DFT results

crystal & case & functional & remark & result \\
\hline
a free-standing (101) film of 6 cation layers cut from tetragonal (P42/nmc) ZrO2 & indexed on a 3.6 × 3.6 × 5.2 Å cell, 1×2 cell, bare, doped with 2 Al for Zr and 1 O vacancy per 91 Å² cell, dopants in the second cation layer & r²SCAN+rVV10 & not checked against measurements; includes a move of the O vacancy to the surface & mean effective co-ordination number of aluminum 4.0; average Al bond length 1.818 Å; ⟨q_Bader⟩ of Al 2.50 e; shortest Al–Al distance 6.11 Å; distance from the O vacancy to the nearest Al atom 4.54 Å; average bond vector change in regions remote from the dopants 0.03 Å \\
unsupported (-111) nanosheet comprising 6 cationic layers of m-HfO2 (P21/c) & with 2 H2O taken up on each face, doped with 1 Al for Hf and 1 interstitial H per 44 Å² cell, dopants in the middle layers & r²SCAN+rVV10 & not checked against measurements & mean effective co-ordination number of aluminum 5.5; average Al bond length 1.938 Å; ⟨q_Bader⟩ of Al 2.52 e; nearest Al–H separation 2.23 Å; average bond vector change in regions remote from the dopants 0.02 Å \\